Relaxed structures from a DFT study of these cases:
- an O vacancy with added H and F near the interface of amorphous Al2O3 on β-Ga2O3(-201)
- an O vacancy near the interface of amorphous Al2O3 on β-Ga2O3(-201)

They can include metastable forms and reference structures, such as a clean host or a free molecule. Learned potentials proposed many of the starting structures, and made any amorphous part.

A periodic cell (Al48FGa60HO161, charge +2), relaxed in r2SCAN:
271
Lattice="10.5862 0 0 0.3246 10.5813 0 0 0 25.3893" pbc="T T T"
Al 0.451 9.934 0.028
Ga 5.961 8.674 0.127
Ga 3.666 6.656 0.21
Ga 9.871 2.257 0.345
Ga 7.82 0.134 0.422
Ga 1.677 4.236 0.436
O 3.363 4.856 0.835
O 5.433 6.94 0.801
O 0.973 2.677 1.104
O 0.382 5.513 1.087
O 7.585 9.076 1.064
O 4.756 9.943 1.116
O 9.581 0.466 1.193
O 3.873 1.906 1.242
O 6.201 4.009 1.163
O 8.373 6.122 1.173
O 6.644 1.417 1.286
O 2.601 7.681 1.296
O 10.471 8.488 1.326
O 1.84 10.424 1.32
O 8.817 3.369 1.44
Ga 6.448 5.871 2.01
Ga 4.33 3.754 2.076
Ga 2.073 1.595 2.222
Ga 1.025 7.176 2.237
Ga 8.682 8.016 2.186
Ga 3.203 9.271 2.155
Ga 5.068 0.78 2.407
Ga 7.264 2.885 2.476
Ga 9.371 4.939 2.48
Ga 10.831 10.103 2.627
O 4.934 5.297 3.138
O 2.765 3.196 3.182
O 7.12 7.34 3.168
O 3.316 0.382 3.301
O 5.499 2.517 3.337
O 9.878 6.71 3.271
O 7.657 4.616 3.374
O 2.052 6.035 3.443
O 4.269 8.194 3.431
O 1.476 8.828 3.415
O 0.629 1.061 3.501
O 9.252 9.439 3.488
O 8.303 1.773 3.647
O 10.506 3.936 3.596
O 6.434 10.261 3.553
Ga 3.771 6.493 3.926
Ga 5.981 8.521 3.98
Ga 10.009 2.258 4.121
Ga 1.652 4.353 4.052
Ga 7.786 0.098 4.162
Ga 3.177 0.526 5.139
Ga 9.731 6.893 5.128
Ga 5.355 2.655 5.17
Ga 7.546 4.758 5.206
Ga 1.357 8.965 5.242
O 4.869 0.982 5.764
O 7.031 3.084 5.821
O 9.238 5.223 5.758
O 0.816 7.3 5.771
O 3.038 9.451 5.776
O 4.213 3.845 5.945
O 1.474 4.5 5.93
O 6.4 5.967 5.933
O 3.646 6.62 5.857
O 5.854 8.699 5.888
O 7.638 0.294 6.033
O 2.046 1.72 5.953
O 9.87 2.387 5.99
O 8.591 8.069 5.976
O 10.768 10.174 6.01
Ga 8.173 2.044 6.949
Ga 2.643 3.269 6.934
Ga 4.828 5.412 6.899
Ga 1.886 6.238 6.941
Ga 4.068 8.345 6.933
Ga 6.211 10.384 6.869
Ga 0.512 1.135 6.976
Ga 10.285 4.158 6.979
Ga 7.047 7.468 6.955
Ga 9.221 9.588 7.01
O 9.26 0.786 8.035
O 0.896 2.899 7.984
O 8.724 3.56 8.021
O 3.102 5.027 7.978
O 0.355 5.651 8.023
O 5.277 7.143 7.964
O 2.525 7.768 7.974
O 7.444 9.271 8.017
O 4.716 9.891 7.978
O 6.467 1.502 8.127
O 1.525 0.07 8.232
O 3.659 2.2 8.184
O 5.885 4.384 8.188
O 8.078 6.434 8.233
O 10.254 8.534 8.254
Ga 3.232 0.499 8.747
Ga 5.23 2.825 8.787
Ga 7.582 4.763 8.799
Ga 9.784 6.842 8.789
Ga 1.381 8.955 8.767
H 6.72 1.056 8.951
Ga 0.788 3.056 9.837
Ga 2.953 5.186 9.839
Ga 5.165 7.258 9.824
Ga 9.248 0.882 9.897
Ga 7.393 9.301 9.889
O 0.339 1.364 10.418
O 2.488 3.49 10.389
O 4.656 5.596 10.423
O 6.86 7.653 10.435
O 9.06 9.794 10.462
O 5.952 0.019 10.621
O 3.162 0.654 10.616
O 5.256 2.819 10.634
O 10.205 4.228 10.633
O 4.032 8.461 10.619
O 1.276 9.097 10.631
O 8.033 2.047 10.675
O 7.457 4.86 10.672
O 1.813 6.365 10.656
O 9.664 6.977 10.661
Ga 1.397 0.275 11.613
Ga 6.416 1.621 11.62
Ga 4.67 9.995 11.624
Ga 3.505 2.443 11.662
Ga 8.67 3.646 11.667
Ga 5.677 4.569 11.716
Ga 0.262 5.761 11.684
Ga 7.901 6.597 11.7
Ga 2.471 7.882 11.66
Ga 10.126 8.702 11.658
O 1.996 1.813 12.64
O 10.732 10.268 12.61
O 4.784 1.173 12.695
O 6.923 3.253 12.728
O 4.127 3.965 12.668
O 6.327 6.07 12.711
O 8.551 8.157 12.653
O 2.898 9.621 12.662
O 9.732 2.563 12.831
O 1.312 4.687 12.837
O 9.112 5.399 12.764
O 0.689 7.537 12.791
O 5.721 8.91 12.823
F 7.601 0.368 12.886
O 3.464 6.85 12.936
Ga 9.409 0.896 13.448
Ga 0.844 3.025 13.402
Ga 2.968 5.163 13.474
Ga 5.147 7.273 13.471
Ga 7.38 9.171 13.526
Al 2.778 9.74 14.443
Al 4.665 1.202 14.524
Al 6.89 3.37 14.551
Al 9.133 5.503 14.599
Al 0.556 7.647 14.622
O 6.314 1.726 14.948
O 4.445 10.143 14.919
O 1.272 0.271 15.114
O 8.551 3.877 15.05
O 0.184 5.973 15.108
O 9.057 0.959 15.202
O 0.726 2.926 15.22
O 5.668 4.524 15.201
O 2.155 8.248 15.169
O 3.523 2.309 15.342
O 2.88 5.056 15.272
O 7.999 6.696 15.294
O 5.337 7.381 15.308
O 7.26 9.503 15.285
O 9.964 8.761 15.411
Al 6.43 6.067 15.924
Al 1.845 1.72 16.012
Al 4.056 3.894 16.109
Al 7.274 0.697 16.158
Al 9.633 2.769 16.241
Al 5.532 9.055 16.194
Al 10.466 10.35 16.232
Al 1.353 5.162 16.462
Al 8.454 8.289 16.478
O 5.615 0.15 17.042
O 7.942 2.293 17.021
Al 2.324 8.321 16.99
O 0.086 1.389 17.126
O 10.467 4.186 17.195
O 1.483 6.789 17.342
O 3.937 9.062 17.259
O 8.703 10.216 17.261
O 2.639 4.164 17.427
O 6.936 5.248 17.39
O 6.733 8.09 17.351
O 2.589 1.047 17.545
O 1.031 9.486 17.454
O 5.086 3.514 17.662
O 9.299 7.18 17.716
Al 4.076 0.155 17.93
Al 6.962 3.4 18.099
Al 1.063 0.455 18.307
Al 8.207 5.923 18.385
Al 3.799 4.105 18.731
Al 0.322 7.397 18.719
Al 7.777 0.506 18.874
Al 10.209 4.086 18.936
O 8.454 4.23 18.989
Al 6.607 8.246 19.138
O 6.617 1.892 19.157
O 10.689 5.728 19.567
O 2.087 7.891 19.614
O 4.361 0.43 19.672
O 4.161 5.551 19.663
O 7.468 6.783 19.734
O 4.902 8.326 19.718
O 7.529 9.605 19.732
O 9.14 0.669 19.91
O 0.464 2.846 19.854
O 10.288 8.57 19.931
O 1.162 0.157 19.968
O 3.478 2.919 19.998
Al 3.589 7.161 20.127
Al 5.207 2.052 20.285
Al 1.935 3.049 20.827
Al 4.4 9.7 20.806
Al 10.525 1.256 20.924
Al 1.221 9.089 20.86
Al 9.051 9.576 20.894
O 5.807 3.704 20.963
Al 5.019 5.283 21.342
Al 0.317 5.801 21.32
Al 7.975 6.474 21.412
O 1.655 4.639 21.674
O 9.233 5.218 21.85
O 4.072 6.842 21.81
O 2.901 9.405 21.774
O 8.637 8.011 21.938
O 10.593 10.219 21.938
O 5.393 1.458 21.98
O 1.562 1.806 21.963
O 0.899 7.308 22.005
O 6.394 6.222 22.087
O 5.529 9.299 22.097
O 9.488 2.193 22.249
O 8.134 10.528 22.333
Al 6.149 0.05 22.756
Al 5.599 3.12 22.762
O 4.279 4.387 22.764
Al 5.47 7.623 22.836
Al 8.883 3.719 22.907
Al 9.249 0.632 23.225
Al 2.641 4.743 23.174
O 7.183 3.691 23.493
Al 3.089 9.393 23.564
Al 1.728 1.705 23.686
Al 0.967 7.356 23.739
Al 8.614 8.277 23.686
O 6.906 7.948 24.006
O 3.043 0.514 24.11
O 2.052 3.392 24.16
O 2.176 6.111 24.227
O 4.252 8.138 24.201
O 9.854 7.028 24.251
O 1.513 8.937 24.274
O 0.226 1.017 24.373
O 5.261 2.407 24.413
O 9.74 4.123 24.431
O 9.396 9.716 24.422
O 6.19 10.486 24.516
O 8.245 1.665 24.693
Al 4.476 0.964 25.142
Al 6.809 2.874 25.14
Al 9.569 5.645 25.303

A periodic cell (Al48FGa60HO161, charge +2), relaxed in HSE06:
271
Lattice="10.5862 0 0 0.3246 10.5813 0 0 0 25.3893" pbc="T T T"
Al 0.465 9.934 0.018
Ga 5.976 8.681 0.109
Ga 3.677 6.662 0.2
Ga 9.883 2.257 0.34
Ga 7.839 0.139 0.415
Ga 1.69 4.238 0.418
O 3.373 4.859 0.818
O 5.446 6.947 0.779
O 7.603 9.079 1.038
O 0.989 2.679 1.087
O 0.393 5.511 1.076
O 4.766 9.951 1.106
O 9.597 0.466 1.179
O 3.893 1.908 1.234
O 6.217 4.009 1.151
O 8.391 6.128 1.167
O 6.659 1.424 1.271
O 2.62 7.685 1.295
O 10.489 8.488 1.317
O 1.849 10.429 1.322
O 8.84 3.37 1.444
Ga 6.459 5.888 1.993
Ga 4.349 3.761 2.057
Ga 3.22 9.279 2.145
Ga 2.081 1.601 2.216
Ga 1.039 7.188 2.229
Ga 8.693 8.021 2.171
Ga 5.075 0.793 2.399
Ga 7.277 2.894 2.462
Ga 9.39 4.94 2.466
Ga 10.848 10.111 2.617
O 4.944 5.31 3.111
O 2.779 3.204 3.155
O 7.122 7.358 3.15
O 3.32 0.394 3.296
O 5.522 2.526 3.336
O 9.895 6.707 3.263
O 7.675 4.63 3.359
O 2.067 6.039 3.433
O 4.282 8.2 3.427
O 1.484 8.836 3.412
O 0.622 1.079 3.496
O 9.265 9.444 3.455
O 6.447 10.264 3.523
O 8.31 1.779 3.642
O 10.515 3.942 3.61
Ga 3.785 6.5 3.914
Ga 1.672 4.354 4.023
Ga 5.988 8.538 3.986
Ga 7.796 0.093 4.126
Ga 10.004 2.266 4.14
Ga 3.196 0.533 5.139
Ga 9.765 6.885 5.115
Ga 5.401 2.646 5.177
Ga 7.562 4.778 5.184
Ga 1.384 8.969 5.238
O 4.891 0.974 5.734
O 7.081 3.11 5.813
O 9.252 5.221 5.766
O 3.669 6.614 5.847
O 0.847 7.298 5.755
O 3.061 9.456 5.769
O 4.244 3.834 5.936
O 1.519 4.483 5.909
O 6.423 5.965 5.948
O 5.867 8.72 5.89
O 7.699 0.244 5.987
O 2.06 1.717 5.979
O 9.843 2.426 6.024
O 8.623 8.052 5.953
O 10.801 10.176 6.016
Ga 8.096 1.942 6.941
Ga 2.706 3.251 6.948
Ga 10.398 4.172 6.871
Ga 4.839 5.403 6.891
Ga 1.924 6.257 6.938
Ga 7.05 7.511 6.923
Ga 4.107 8.363 6.922
Ga 0.516 1.137 7
Ga 9.245 9.568 6.977
Ga 6.249 10.476 6.962
O 9.313 0.821 8.032
O 6.553 1.451 7.997
O 0.884 2.91 8
O 3.102 5.023 7.966
O 0.36 5.658 7.974
O 5.286 7.133 7.965
O 2.549 7.782 7.958
O 7.472 9.246 7.99
O 4.732 9.888 7.992
O 8.69 3.645 8.141
O 1.548 0.07 8.241
O 3.709 2.19 8.206
O 5.856 4.341 8.183
O 8.086 6.469 8.206
O 10.278 8.533 8.239
Ga 5.393 2.656 8.732
Ga 3.252 0.499 8.758
Ga 7.428 4.92 8.838
Ga 9.799 6.843 8.765
Ga 1.401 8.957 8.763
H 9.152 3.412 8.959
Ga 2.998 5.155 9.83
Ga 5.166 7.273 9.826
Ga 7.373 9.337 9.848
Ga 9.238 0.844 9.895
Ga 0.857 2.995 9.87
O 0.344 1.32 10.416
O 2.526 3.47 10.396
O 4.686 5.597 10.413
O 6.87 7.664 10.413
O 9.054 9.766 10.446
O 3.171 0.632 10.626
O 5.295 2.797 10.603
O 10.193 4.159 10.585
O 9.68 6.945 10.64
O 4.03 8.444 10.639
O 1.284 9.066 10.628
O 8.079 2.05 10.692
O 7.461 4.873 10.685
O 1.836 6.32 10.653
O 6.266 10.553 10.684
Ga 1.408 0.249 11.62
Ga 6.43 1.6 11.568
Ga 10.131 8.682 11.647
Ga 4.676 9.972 11.649
Ga 3.542 2.408 11.658
Ga 8.676 3.63 11.712
Ga 5.684 4.551 11.713
Ga 0.268 5.731 11.654
Ga 7.895 6.603 11.698
Ga 2.471 7.853 11.662
O 2.006 1.802 12.622
O 4.135 3.953 12.647
O 8.557 8.141 12.645
O 10.734 10.248 12.598
O 4.792 1.173 12.701
O 6.938 3.245 12.726
O 9.126 5.374 12.747
O 6.33 6.061 12.705
O 2.902 9.602 12.669
O 9.754 2.541 12.845
O 1.309 4.658 12.816
O 0.694 7.518 12.782
O 5.72 8.882 12.848
F 7.622 0.345 12.892
O 3.468 6.826 12.941
Ga 9.422 0.873 13.449
Ga 0.863 2.999 13.408
Ga 2.965 5.137 13.456
Ga 5.148 7.247 13.483
Ga 7.385 9.159 13.519
Al 2.791 9.727 14.447
Al 4.68 1.19 14.527
Al 6.904 3.353 14.551
Al 9.15 5.487 14.591
Al 0.565 7.637 14.617
O 4.456 10.133 14.919
O 6.328 1.712 14.95
O 8.567 3.864 15.042
O 1.284 0.255 15.11
O 0.197 5.962 15.098
O 9.073 0.941 15.202
O 0.743 2.901 15.221
O 5.683 4.506 15.201
O 2.162 8.237 15.168
O 2.881 5.022 15.253
O 8.016 6.675 15.287
O 5.355 7.36 15.315
O 7.277 9.483 15.281
O 3.538 2.292 15.35
O 9.976 8.748 15.411
Al 6.451 6.048 15.918
Al 1.857 1.697 16.01
Al 4.065 3.881 16.111
Al 7.289 0.683 16.157
Al 9.651 2.753 16.238
Al 5.551 9.038 16.194
Al 10.472 10.337 16.234
Al 1.374 5.153 16.459
Al 8.464 8.277 16.473
O 5.627 0.131 17.036
O 7.958 2.286 17.011
Al 2.332 8.313 16.987
O 0.1 1.372 17.122
O 10.493 4.17 17.188
O 1.491 6.783 17.336
O 6.753 8.081 17.349
O 3.948 9.048 17.251
O 8.714 10.21 17.26
O 2.672 4.18 17.425
O 6.949 5.239 17.385
O 2.599 1.027 17.539
O 1.04 9.475 17.451
O 5.103 3.512 17.663
O 9.309 7.173 17.713
Al 4.088 0.138 17.921
Al 6.978 3.393 18.087
Al 1.075 0.441 18.301
Al 8.216 5.92 18.379
Al 3.823 4.109 18.733
Al 0.333 7.389 18.713
Al 7.787 0.499 18.872
Al 10.222 4.084 18.927
O 8.47 4.227 18.971
O 6.632 1.889 19.148
Al 6.625 8.241 19.134
O 10.695 5.724 19.562
O 2.105 7.888 19.604
O 4.372 0.427 19.66
O 4.176 5.553 19.666
O 7.481 6.777 19.73
O 4.919 8.327 19.71
O 7.547 9.598 19.727
O 0.469 2.846 19.849
O 9.146 0.661 19.911
O 10.308 8.566 19.923
O 1.168 0.156 19.96
O 3.486 2.92 19.991
Al 3.606 7.163 20.125
Al 5.22 2.05 20.274
Al 1.941 3.047 20.817
Al 1.236 9.086 20.845
Al 4.414 9.699 20.795
Al 10.533 1.252 20.919
Al 9.07 9.572 20.887
O 5.81 3.701 20.957
Al 5.03 5.282 21.34
Al 0.323 5.796 21.313
Al 7.987 6.47 21.408
O 1.663 4.637 21.663
O 9.241 5.212 21.843
O 4.091 6.844 21.804
O 2.915 9.402 21.759
O 8.655 8.004 21.925
O 10.606 10.215 21.929
O 5.416 1.455 21.966
O 1.567 1.807 21.953
O 0.911 7.299 21.997
O 6.406 6.222 22.081
O 5.536 9.304 22.087
O 9.496 2.187 22.246
O 8.149 10.509 22.338
Al 6.162 0.048 22.749
Al 5.607 3.116 22.75
O 4.287 4.385 22.756
Al 5.483 7.628 22.823
Al 8.889 3.712 22.905
Al 9.265 0.627 23.218
Al 2.649 4.745 23.159
O 7.189 3.678 23.483
Al 3.104 9.393 23.549
Al 1.735 1.706 23.674
Al 0.978 7.358 23.728
Al 8.626 8.291 23.666
O 6.919 7.96 23.986
O 3.05 0.515 24.097
O 2.055 3.396 24.143
O 2.188 6.112 24.215
O 9.865 7.034 24.24
O 4.264 8.14 24.187
O 1.529 8.936 24.265
O 0.239 1.018 24.365
O 5.268 2.402 24.399
O 9.738 4.13 24.426
O 9.416 9.718 24.414
O 6.193 10.486 24.504
O 8.261 1.666 24.689
Al 4.485 0.96 25.133
Al 6.814 2.862 25.128
Al 9.581 5.653 25.293
